DFT results

cubic In₂O₃, Ga on the In site paired with Mo on the In site, charge +2, spin 1/2, on the In site with 6 O at a mean 2.19 Å and the In site with 6 O at a mean 2.19 Å, about C1 symmetry, nucleus: In with 6 O at 2.14 to 2.34 Å, 3.39 Å from the atom with the most spin | hybrid DFT (HSE06) (remark: the isotropic part lacks core polarization) | smallest-magnitude principal component of the indium-115 hyperfine interaction 58.9 MHz | intermediate-magnitude principal value of the ¹¹⁵In hyperfine tensor 59.0 MHz | principal ¹¹⁵In hyperfine coupling constant of largest magnitude 61.9 MHz